Sn on Hf's site next to interstitial N in monoclinic HfO2 (P21/c) (charge +2, C1 symmetry, local vibrational mode: the 2nd highest of 2, an asymmetric O-N-O stretch) was studied in DFT (r2SCAN) (remark: its lab check passed, but had no case like this), where its harmonic wavenumber shift Δν for ¹⁵N-for-¹⁴N substitution at the defect's nitrogen atom equals -19.1 cm⁻¹.
Within DFT (r2SCAN), V_Si-H_i in 4H-carborundum (P63mc) (4H polytype, charge -3, Cs symmetry, local vibrational mode: the 2nd highest of 3 found about its light atoms, a bend or wag of H across its bond to C) (remark: further local modes may be missing) is found to have a change in harmonic vibrational frequency when carbon-13 replaces one carbon-12 atom 1.10 Å from the defect's hydrogen of -8.1 cm⁻¹.
Se on Si's site next to interstitial N in diamond cubic Si (Fd-3m) (charge +1, Cs symmetry, local vibrational mode: the highest of 3) was studied in DFT (r2SCAN), where its harmonic wavenumber shift Δν for ¹⁵N-for-¹⁴N substitution at the defect's nitrogen atom equals -28.5 cm⁻¹.
Within DFT (r2SCAN), C_Si-Hf_Si in α-quartz silicon(IV) oxide (charge +1, C1 symmetry, local vibrational mode: the highest of 2, mainly a stretch of O-C) (remark: its lab check passed, but had no case like this) is found to have a Δω_harm (¹²C→¹³C at defect C) of -42.2 cm⁻¹ and a harmonic wavenumber shift Δν for ¹⁸O-for-¹⁶O substitution at one oxygen atom 1.25 Å from the defect's carbon of -21.2 cm⁻¹.